Simulation summary

YGaH6 (R-3m) / PET-OMAD-S (machine-learned potential) / volume per atom: 8.0 A^3/atom